r2SCAN gives BaGa$_2$Rh$_3$ in #191 a phonon-limited resistivity at 300 K of 13.0 μΩ cm.